DFT results

According to HSE06, a Mo-on-Zn substitution in cubic ordered Mg0.25Zn0.75Se (P-43m, No. 215) (ordered alloy) has a shortest Mo–Se separation, defect charge +2 of 2.43 Å, an off-center displacement of Mo (charge state +2) of 0.02 Å, a shortest Mo–Se separation, defect charge +1 of 2.51 Å, an off-center displacement of Mo (charge state +1) of 0.03 Å, a shortest Mo–Se separation, defect charge 0 of 2.56 Å and an off-center displacement of Mo (charge state 0) of 0.15 Å. According to r²SCAN+rVV10, Mo at an interstitial site in paraguanajuatite (bismuth(III) selenide) has a shortest Mo–Se separation, defect charge +3 of 2.65 Å.